SiO₂(101) (α-cristobalite, single SiOH: 4.9 nm⁻²), O atom (in C6H20HfN3O3Sn; bonded to H and Hf; one of 2 alike) of the adsorbed product of the step Hf-O-H* + Sn(NMe2)4 → Hf-O-Sn(NMe2)3* + HNMe2 (earlier: HfCl4 binds at O-H and loses Cl as HCl, then H2O replaces the grafted group's Cl with OH, releasing HCl (three times)), coverage 0.61 per nm²; r2SCAN on r2SCAN+rVV10 geometries (remark: the product may have lower forms); Bader charge of O (ground state) -1.31 e; Bader charge of O (with the core hole, counting its charge) -0.78 e; adsorbate's gain of Bader electrons with the core hole (which overstates the charge transfer) 0.13
monoclinic hafnium oxide, S substituting for O complexed with C substituting for O, charge 0, on the O site with 3 Hf at 2.04 to 2.14 Å and the O site with 4 Hf at 2.14 to 2.25 Å; DFT-r2SCAN; Bader charge of O (one atom 2.9 Å from the defect's centre) -1.34 e; Bader charge of Hf (one atom 2.9 Å from the defect's centre) 2.53 e; Bader charge of O (mean over 2 atoms 3.3 Å from the defect's centre) -1.30 e; Bader charge of O (one atom 3.6 Å from the defect's centre) -1.34 e; Bader charge of O (one atom 3.7 Å from the defect's centre) -1.31 e; Bader charge of O (one atom 3.8 Å from the defect's centre) -1.30 e
chlorinated α-Al2O3(0001), with 5.1 terminal Cl and 5.1 bridging OH per nm², surface O atom (bonded to H and 3 Al; 2.6 Å below the surface's top heavy atom; one of 7 alike); r2SCAN on r2SCAN+rVV10 geometries; Bader charge of O (ground state) -1.53 e; Bader charge of O (with the core hole, counting its charge) -0.95 e
bare monoclinic ZrO2(-111), surface O atom (bonded to 2 Zr, and to C of the adsorbate; level with the adsorbate-free surface's top heavy atom) beside intact adsorbed acetylacetone (enol), coverage 0.75 per nm²; r2SCAN on r2SCAN+rVV10 geometries (remark: at best metastable, as a reacted form is lower); Bader charge of O (ground state) -1.25 e; Bader charge of O (with the core hole, counting its charge) -0.76 e
amorphous InGaZnO4 with 6.9 OH per nm², surface O atom (bonded to Zn and Ga, and to B of the adsorbate; 0.5 Å below the adsorbate-free surface's top heavy atom) beside reacted B2H6 (split into B2H5 (on O) and H (on Ga)), coverage 0.86 per nm²; r2SCAN on r2SCAN+rVV10 geometries (remark: one small patch, and a learned potential made the glass; the surface is metastable, as it has a lower form; other products may be lower); Bader charge of O (ground state) -1.47 e; Bader charge of O (with the core hole, counting its charge) -0.88 e